Simulation summary

Formula; Space group; Functional; Calculated electronic band gap [eV]
Hf3SnN2; P6_3/mmc; HSE06; 0.00